Crystal	Space group	Theory	Remark	Energy relative to the composition-weighted average of SrIrSi and SrPtSi in their P4/nmm forms [meV/atom]
tetragonal Sr4IrPt3Si4	I-42m	optPBE-vdW	doubtful: it includes the strain energy of another functional's geometry	0.843
tetragonal Sr2IrPtSi2	P-4m2	PBEsol	doubtful: the cell and its end members may not have kept one structure	-8.050